DFT results

1. O4TaW, slab model of the (100) surface, about 8 Å thick ({001} on the underlying tetragonal axes), with Mo for the outermost Ta: PBEsol work function φ 3.55 eV
2. CoC4N2H4Cl2, neutral C vacancy in a sheet, 26-atom cell: LDA (remark: doubtful) work function φ 4.97 eV
3. Mo3TaTi2 (11-20) surface in P3m1, no. 156, 9.1 Å film: HSEsol work function φ 4.80 eV
4. BaGaNiPd (11-20) surface in R3m, no. 160, 8.6 Å film: vdW-DF-cx work function φ 3.12 eV